DFT results

[DFT-HSE06] diamond (C), Mg–S complex (Mg_C–S_C), charge -1, spin 1/2, about Cs symmetry, nucleus: C with 4 C at 1.47 to 1.57 Å, 2.89 Å from the atom with the most spin, mean of 2 alike (remark: this charge is never the stable one; probably depends on the cell's size): principal ¹³C hyperfine value (smallest in size) = 30.7 MHz, principal ¹³C hyperfine value (middle in size) = 31.3 MHz, principal ¹³C hyperfine value (largest in size) = 32.7 MHz, core-polarization part of the isotropic ¹³C hyperfine coupling = 0.88 MHz
[DFT-HSE06] 3C-SiC (F-43m), Si-site vanadium, 3C polytype, charge -1, spin 1, about Td symmetry, nucleus: C with 3 Si at 1.85 Å and 1 V at 2.02 Å, 2.02 Å from the atom with the most spin, mean of 4 alike: principal ¹³C hyperfine value (smallest in size) = -12.4 MHz, principal ¹³C hyperfine value (middle in size) = -14.0 MHz, principal ¹³C hyperfine value (largest in size) = -14.0 MHz, core-polarization part of the isotropic ¹³C hyperfine coupling = 1.95 MHz